With GGA-PBEsol, we obtain for wurtzite GaN ((0001) film at -1% biaxial strain, uniform polarization reversal through the layered hexagonal structure) a spontaneous polarization (half the charge switched along c) of 137.6 μC/cm².
Calculations on one HF molecule in SiO2 glass with transition-state theory on PBE0-D3(BJ) on r2SCAN+rVV10 geometries (remark: not checked against measurements; a learned potential made the glass; may hold only below about 10^4 Pa; uncertain by an order of magnitude or more; a real film may be far more permeable; in some cells a lower path may be missing, or one of the path's saddles is unconfirmed, so the barrier may be too low) yield a log10 of the permeability in mol/(m s Pa) (dilute gas, 25 °C, median over 5 cells) of -17.9.
Calculations on aqueous Si-O scission with HCl as the etching species (Si(OSiH3)(OH)2-OSiH3 cluster for SiO2) (3 extra waters included explicitly, relative to the preassociated etchant at 1 M, direct path without adduct, other than the lowest found) with PBE0-D3(BJ)/SMD//B3LYP-D4 (remark: this method missed its lab check) yield a Gibbs energy barrier at 25 °C (largest rise from the reactants or any minimum reached first) of 96.5 kJ/mol.
Calculations on the reaction [CH3S]* + HfCl4 → Cl* + [CH3S]HfCl3 at a full inhibitor layer of methanethiol (bound by MeSH → CH3S* + ½ H2; 6.1 per nm²) on bare Cu(111) (1.48 nm² cell) with rev-vdW-DF2//r2SCAN+rVV10 (remark: not checked against measurements; the separated products may be too high) yield a reaction energy (from the separated reactants to the separated products) of 0.81 eV.
With GGA-PBEsol, we obtain for wurtzite-structure AlN with 27.1% of its cation sites occupied by Sc ((0001) film biaxially strained by -1%, one Al35Sc13N48 SQS, P reversal in 48 f.u., lowest path found, path unconstrained) (remark: not checked against measurements) a switching barrier of 78.2 meV per formula unit.
With ωB97M-V//ωB97X-D3(BJ), we obtain for the gas-phase dissociation (CH2SiH2)3 → C3H11Si3 (SMILES [CH]1[SiH2]C[SiH2]C[SiH2]1) + H (parent molecule: 1,3,5-trisilacyclohexane) (remark: not checked against measurements) a bond dissociation energy at 0 K of 4.20 eV.
Calculations on a w-AlN(0001) capacitor (Mo(110) electrodes, shorted, V = 0) (MFM stack with abrupt interfaces, single-domain FE of 12 cation layers, BCC molybdenum strained to the FE lattice) with RPBE on r2SCAN+rVV10 geometries (remark: not checked against measurements) yield an out-of-plane electric field in the film (negative if it opposes the polarization) of 2.2 MV/cm.
With r²SCAN, we obtain for H_O in low-density a-InGaZnO4 (4.75 g/cm³) (q = -1, H–Ga = 1.66 Å, H–Zn = 1.84 Å, nearest O at 2.49 Å from H) (remark: a learned potential made the glass; this method's wavenumbers just missed their lab check) a highest harmonic wavenumber of H of 1576 cm-1 and a Bader charge of H of -0.47 e.